{"formula": "Zr3PdAu2Zn3(10-10) surface", "sg": "#189", "case": "19.3 Å film", "xc": "r2SCAN meta-GGA", "density of states within about 0.2 eV of the Fermi energy [states/eV per atom]": 0.727}
{"formula": "Si4C", "sg": "I41/amd", "xc": "r2SCAN+D3(BJ)-ATM", "density of states within about 0.2 eV of the Fermi energy [states/eV per atom]": 0.084}
{"formula": "HfSeTe", "sg": "#6", "case": "sheet, 1 layer", "xc": "rVV10", "density of states within about 0.2 eV of the Fermi energy [states/eV per atom]": 0.148}
{"formula": "Ta2NbMo8(100) surface", "sg": "#12", "case": "7.8 Å film", "xc": "MVS", "density of states within about 0.2 eV of the Fermi energy [states/eV per atom]": 0.990}
{"formula": "Ba2Sr8Mg(110) surface", "sg": "#12", "case": "6.1 Å film", "xc": "r2SCAN meta-GGA", "density of states within about 0.2 eV of the Fermi energy [states/eV per atom]": 1.457}
{"formula": "CaMgYZn(110) surface", "sg": "#99", "case": "10.1 Å film", "xc": "DFT-LDA", "density of states within about 0.2 eV of the Fermi energy [states/eV per atom]": 0.883}
{"formula": "La2Ir", "case": "(10-10) film, about 11 Å thick, with Ce for the outermost La", "xc": "DFT-LDA", "density of states within about 0.2 eV of the Fermi energy [states/eV per atom]": 3.183, "spin polarization P close to the Fermi level [%]": 65.74, "largest atomic spin magnetic moment [Bohr magnetons]": 0.796}
{"formula": "La6CSb2", "case": "(111) film, about 12 Å thick (on the ordered crystal's own axes)", "xc": "rev-vdW-DF2", "density of states within about 0.2 eV of the Fermi energy [states/eV per atom]": 1.099}
{"formula": "BaCu", "sg": "R-3m", "case": "(11-20) surface, 6.6 Å film", "xc": "r2SCAN+SOC", "density of states within about 0.2 eV of the Fermi energy [states/eV per atom]": 0.716}
{"formula": "Sr3Mg2Au3Sn", "sg": "Amm2", "xc": "vdW-DF2", "remark": "doubtful", "density of states within about 0.2 eV of the Fermi energy [states/eV per atom]": 0.571}
{"formula": "Fr2BiF6", "case": "(10-11) film, about 8 Å thick (on the ordered crystal's own axes), with Br for the outermost F", "xc": "DFT (PBEsol)", "density of states within about 0.2 eV of the Fermi energy [states/eV per atom]": 0.223}
{"formula": "NdIrP", "sg": "#109", "xc": "DFT (PBEsol)", "density of states within about 0.2 eV of the Fermi energy [states/eV per atom]": 2.099, "spin polarization P close to the Fermi level [%]": 73.70, "largest atomic spin magnetic moment [Bohr magnetons]": 3.115}